5-atom Ag cluster on a θ-TaN(0001) slab whose next N plane is replaced entirely by NH, lowest-energy geometry found, no chemical reaction with the support
functional: RPBE
remark: the same calculation in r2SCAN+rVV10 missed its lab check; a larger cell may hold a lower, longer shape; an idealized termination
binding energy per atom relative to isolated adatoms (positive = bound): 0.92 eV
detachment energy of one atom to an isolated adatom: 1.25 eV
formation energy per atom relative to the bulk metal: 0.92 eV
mean adsorption energy per atom relative to free atoms (positive = exothermic): 1.10 eV
splitting energy into 3-atom + 2-atom adsorbed clusters: 1.21 eV

O-site vacancy in 3:1 In:Ga amorphous oxide (cation atomic ratio), N = 180 atoms, sample 8, E$_{F}$ − E$_{CBM}$ = 0, with respect to ½O$_{2}$
functional: r2SCAN
remark: a learned potential made the glass; not checked against measurements; corrected for the glass's own relaxation
E$_{form}$ (q = +2, most stable site): 1.11 eV

bare Ru(0001) versus amorphous SiO2 with 4.1 OH per nm², initial uptake of (ethylcyclopentadienyl)(pyrrolyl)ruthenium after the inhibitor aniline (100 Pa; a layer with a one-molecule gap in each cell wherever it stays), precursor at 10 Pa
functional: transition-state theory on r²SCAN+rVV10 (no better than guessing on published processes)
remark: this method missed its lab check on sticking probabilities; first steps on ideal surfaces, not a film's selectivity; one patch of a glass that a learned potential made; the slab has a lower form; this approach missed its lab check on selectivity; uptake on Ru(0001) may be too high; uptake on SiO2 is rough
log10 uptake rate on Ru(0001) minus log10 uptake rate on SiO$_{2}$ at 250 °C: 5.8
log10 uptake rate on Ru(0001) minus log10 uptake rate on SiO$_{2}$ at 350 °C: 4.9

rutile GeO2 [P42/mnm], Si on Ge's site next to a vacancy of Ge, in the lowest form on its migration path
functional: r2SCAN
remark: a rival form or path lies close; not checked against measurements
lowest eigenvalue of the elastic dipole tensor in charge state -4, with the Fermi level at the VBM (positive for lattice expansion): 3.1 eV
median eigenvalue of P$_{ij}$ for q = -4 and E$_{F}$ = E$_{v}$ (positive = lattice expansion): 7.9 eV
P$_{1}$ in the -4 charge state for E$_{F}$ = E$_{v}$ (elastic dipole principal values ordered P$_{1}$ ≥ P$_{2}$ ≥ P$_{3}$, positive for dilatation of the crystal): 12.5 eV

YAG (Y$_{3}$Al$_{5}$O$_{12}$) [Ia$\bar{3}$d], Ti$_\text{i}$
functional: HSE06
remark: a lower state may be missing; less sure for a partly filled d or f shell; a charge may not be stable; the carriers may be the host's own; the host's gap may be too narrow; this method missed its lab check
charge-state transition level (0/-2) referenced to the VBM: 6.16 eV
charge-state transition level (0/-2) under the CBM: 0.13 eV

isolated neutral Mg–Ca diatomic system, lowest electronic state located, positive if the negative end points away from Ca
functional: scalar-relativistic r²SCAN
μ at 1.5 Å separation: 4.81 D
μ at 1.6 Å separation: 4.96 D
μ at 1.8 Å separation: 5.23 D
μ at 2 Å separation: 5.52 D
μ at 2.2 Å separation: 0.80 D
μ at 2.4 Å separation: 1.36 D

SiHI on the Si-terminated PtSi(011) surface (axes b < a < c)
functional: optB88-vdW//rev-vdW-DF2
remark: the same calculation in rev-vdW-DF2 missed its lab check
formation energy E$_{f}$ with respect to gaseous SiH$_{4}$, HI and H$_{2}$: -1.46 eV

isolated neutral Zn–Kr diatomic system, most stable electronic state found, E = 0 for the dissociated atoms
functional: scalar-relativistic PBE0
remark: not checked against measurements
interatomic potential energy U(r) at r = 3.25 Å: 0.091 eV
interatomic potential energy U(r) at r = 3.5 Å: 0.037 eV

rutile-phase TiO$_{2}$ with 5 substitutional Sn on the Ti sublattice per 8-formula-unit supercell, one quasi-random cell, stress-free, space group Imm2
functional: PBEsol
remark: not checked against measurements
ω$_{min}$ of the optical phonons at Γ (24-atom cell, nonanalytic term excluded): 90 1/cm
Gamma-point frequency of the top optical branch (24-atom cell, nonanalytic term omitted): 757 1/cm

dissociative electron attachment to gas-phase AlCl(OH)2 yielding Al(OH)2⁻ + Cl
functional: ωB97M-V//ωB97X-D3(BJ)
remark: not checked against measurements
reaction threshold energy from thermochemistry at 0 K: 3.68 eV

gas-phase reaction Zr(NHtBu)(OMe)3 → Zr(OMe)3 + NHtBu
functional: r²SCAN-D4//PBE0-D3(BJ)
remark: not checked against measurements
bond dissociation enthalpy at 298 K: 363.9 kJ/mol

Cu(111) (clean surface), N atom (in C4H13AlN; bonded to 3 C and Al) of reacted AlH3(NEtMe2) (split into C4H13AlN (on Cu) and H (on Cu)), 1.14 nm⁻² coverage
functional: r²SCAN on r²SCAN+rVV10 geometries
remark: other products may be lower
Bader effective charge of nitrogen in the ground state: -1.27 e

gaseous ReCl5
functional: r²SCAN-D4//PBE0-D3(BJ)
energy of the broken-symmetry singlet relative to the triplet: 27.1 kJ/mol

reaction Rh(cyclo[CH2CH2CHCHCH2CHCHCH])(Cp)* → Rh(Cp)* + cyclo[CH2CH2CHCHCH2CHCHCH]* on Rh(111)
functional: harmonic transition-state theory on r²SCAN+rVV10//rev-vdW-DF2
remark: the same calculation in rev-vdW-DF2 missed its lab check on barriers; a bond is so stretched that an adsorbate may be little more than its pieces; close to its periodic image, so may depend on the cell's size; DFT didn't follow the whole path; the saddle is mainly another motion than the bond's breaking; the slab's lower magnetic state isn't used
log10 k$_{fwd}$ (s⁻¹) at 200 °C: 2.9
log10 k$_{fwd}$ (s⁻¹) at 300 °C: 4.5
log10 k$_{fwd}$ (s⁻¹) at 400 °C: 5.6

gaseous Sr(C5Me5)2, name: bis(pentamethylcyclopentadienyl)strontium
functional: ωB97M-V//ωB97X-D3(BJ)
remark: not checked against measurements; more diffuse functions might bind the anion more
adiabatic EA: 0.15 eV
vertical detachment energy (VDE) of the anion: 0.18 eV

gaseous N,N'-di-tert-butylacetamidine (HtBu-amd), C atom (bonded to 3 H and C; C-C 1.53 Å; the 2nd highest in binding energy of 3 such; one of 3 alike), single molecule in vacuum
functional: PBEsol ΔSCF on r²SCAN+rVV10 geometries
binding energy E$_{b}$ of the carbon 1s level with respect to the vacuum level on a scale anchored to one measured peak: 289.95 eV
E$_{B}$(C 1s) − E$_{B}$(C 1s of C bonded to 4 H in gas-phase CH$_{4}$): -0.89 eV